First-principles data

compound & case & theory & remark & monolayer thickness (top atom of the uncoated surface to top atom of the molecules, excluding H) [Å] \\
\hline
hydroxyl-terminated α-Al$_{2}$O$_{3}$(0001) (bridging OH, 15.3 nm⁻²) & ordered monolayer of the silanetriol C11H27NO3Si (O-H* + R-Si(OH)3 → O-Si(OH)2R* + H2O, R = 11-aminoundecyl), 3.41 molecules per nm², 2 per cell & rev-vdW-DF2 & this kind of calculation missed its lab check; the silanes aren't cross-linked & 12.4 \\
Pd(111) (clean surface) & ordered monolayer of the carboxylic acid C11H5F17O2 (R-COOH → RCOO* + ½ H2, R = 1H,1H,2H,2H-perfluorodecyl), 2.54 molecules per nm², 1 per cell & rev-vdW-DF2 & this kind of calculation missed its lab check; r2SCAN+rVV10's magnetism here may be an artefact; without spin, though the layer may be magnetic & 11.6 \\
Pt(111) (clean surface) & ordered monolayer of the alcohol C10H5F17O (R-OH → RO* + ½ H2, R = 1H,1H,2H,2H-perfluorodecyl), 3 molecules per nm², 1 per cell & rev-vdW-DF2 & this kind of calculation missed its lab check & 12.1 \\
Au(111) (clean surface) & ordered monolayer of the carboxylic acid C7H6O2 (R-COOH → RCOO* + ½ H2, R = phenyl), 4.58 molecules per nm², 2 per cell & rev-vdW-DF2 & this kind of calculation missed its lab check; without the herringbone reconstruction & 7.0 \\
pristine NiAl(110) & ordered monolayer of the carboxylic acid C9H18O2 (R-COOH → RCOO* + ½ H2, R = octyl), 3.46 molecules per nm², 2 per cell & rev-vdW-DF2 & this kind of calculation missed its lab check & 9.1 \\
bare tetragonal SrTiO3(001), SrO-ended & ordered monolayer of the carboxylic acid C5H10O2 (R-COOH → RCOO* + H*, R = butyl, H* on a surface anion), 4.95 molecules per nm², 3 per cell & rev-vdW-DF2 & this kind of calculation missed its lab check & 7.2 \\
bare (001) surface of the monoclinic polymorph of ZrO$_{2}$ & ordered monolayer of the carboxylic acid C9H18O2 (R-COOH → RCOO* + H*, R = octyl, H* on a surface anion), 3.73 molecules per nm², 1 per cell & rev-vdW-DF2 & this kind of calculation missed its lab check; includes a rearrangement of the surface & 8.3 \\
Al(111) (clean surface) & ordered monolayer of the thiol C8H18S (R-SH → RS* + ½ H2, R = octyl), 4.15 molecules per nm², 2 per cell & rev-vdW-DF2 & this kind of calculation missed its lab check & 9.9 \\
Ta(110) (clean surface) & ordered monolayer of the thiol C6HF5S (R-SH → RS* + ½ H2, R = pentafluorophenyl), 4.35 molecules per nm², 2 per cell & rev-vdW-DF2 & this kind of calculation missed its lab check & 7.6 \\
bare Ag(111) & ordered monolayer of the sulfonic acid C8H18O3S (R-SO3H → RSO3* + ½ H2, R = octyl), 4.63 molecules per nm², 1 per cell & rev-vdW-DF2 & this kind of calculation missed its lab check & 11.2 \\
clean β-Mo$_{2}$N(001) slab & ordered monolayer of the carboxylic acid C13H26O2 (R-COOH → RCOO* + ½ H2, R = dodecyl), 3.69 molecules per nm², 2 per cell & rev-vdW-DF2 & this kind of calculation missed its lab check; r2SCAN+rVV10's magnetism here may be an artefact & 12.9 \\
bare Mo(110) & ordered monolayer of the thiol C6HF5S (R-SH → RS* + ½ H2, R = pentafluorophenyl), 3.58 molecules per nm², 2 per cell & rev-vdW-DF2 & this kind of calculation missed its lab check & 7.4 \\